Calculations on a neutral iron antisite on the aluminum site (site 2 of 2) in Al2FeLaO6 (space group R3, No. 146) (40-atom supercell, elemental reference states) with DFT (r2SCAN) (remark: not the ground state) yield a defect formation enthalpy ΔH_f of 4.41 eV.